Simulation summary

When a surface Zr atom (bonded to 6 O, and to C of the adsorbate; 0.7 Å below the adsorbate-free surface's top heavy atom; one of 2 alike) beside the adsorbed product of the step ZnEt* → Zn* + Et* (earlier: ZnEt2 dissociates at its bond to Et) on clean m-ZrO2(-111) (adsorbed at a surface density of 0.75 × 10¹⁴ per cm²) is calculated with r2SCAN ΔSCF on r2SCAN+rVV10 geometries (remark: its lab check passed, but had no case like this; the product may have lower forms; less sure for a transition metal in a compound), the core-level Zr 3d5/2 binding-energy shift (relative to the substrate's own line) is -0.45 eV, the initial-state part of the Zr 3d5/2 shift (relative to the substrate's own line) is -0.43 eV and the final-state (screening) part of the Zr 3d5/2 shift (relative to the substrate's own line) is -0.02 eV.